Calculated properties

Q: What does r²SCAN+rVV10 give for an inhibitor layer of 1,3-diisopropylimidazol-2-ylidene (bound by IiPr → C9H15N2* + ½ H2) on clean TiN(100) (1.78 nm² surface unit cell) (remark: this method missed its lab check on layers' densities and losses; its electronic state is in doubt)?
A: The saturation coverage, until sites run out or further molecules gain over 0.5 eV less than the first is 1.7 molecules per nm².

Q: What does ωB97M-V//r²SCAN+rVV10 give for an inhibitor layer of hexafluoroacetylacetone (enol) (bound by Hhfac + OH* → C5HO2F6* + H2O) on OH-terminated amorphous HfO2 (6.7 OH nm⁻²) (1.19 nm² surface unit cell) (remark: r2SCAN+rVV10 missed its lab check on layers' densities and losses; one patch of a glass that a learned potential made)?
A: The saturation coverage, until sites run out or further molecules gain over 0.8 eV less than the first is 2.5 molecules per nm².